Computed values

CrFeMn2Ta2 (C2/m)
functional: r2SCAN
remark: doubtful
volumetric mass density: 11.74 g cm⁻³
nearest-neighbor distance averaged over all atoms: 2.547 Å
unit-cell edge length a: 8.304 Å
b-axis length: 4.959 Å
unit-cell parameter c: 4.834 Å
cell angle beta (conventional cell): 124.6 degrees

CuV (Pm-3m)
functional: r2SCAN
volumetric mass density: 7.526 g cm⁻³
nearest-neighbor distance averaged over all atoms: 2.541 Å
unit-cell edge length a: 2.934 Å
Cu-site bond length averaged over the 8 nearest neighbours: 2.541 Å